[r²SCAN on r²SCAN+rVV10 geometries] surface-fluorinated (1̄11)-oriented monoclinic HfO₂ (fluorine areal density 18.3 nm⁻²), surface Hf atom (bonded to 3 O and 4 F, and to O of the adsorbate; 2.1 Å below the adsorbate-free surface's top heavy atom) beside intact adsorbed acetic acid, coverage 0.76 per nm² (remark: the surface is metastable, as it has a lower form; a bond of the surface opens): net Bader charge of the hafnium atom in the ground state = 2.74 e, Bader charge on core-ionised Hf, counting the hole's positive charge = 2.92 e